V_Ge near the interface of SiO₂ on a strain-relaxed Si₀.₂₅Ge₀.₇₅(001) substrate, Si₀.₂₅Ge₀.₇₅ side of interface 2, d = 6.1 Å, NN = 3 Ge + 1 Si / hybrid DFT (HSE06) (remark: one site in one model; one charge is only metastable; not converged with the cell's size; this method missed its lab check) / transition level above valence band of Si0.25Ge0.75 (+1/0) -0.14 eV / transition level below conduction band of Si0.25Ge0.75 (+1/0) 0.97 eV / transition level above valence band of amorphous SiO2 (+1/0) 4.23 eV / transition level below conduction band of amorphous SiO2 (+1/0) 3.24 eV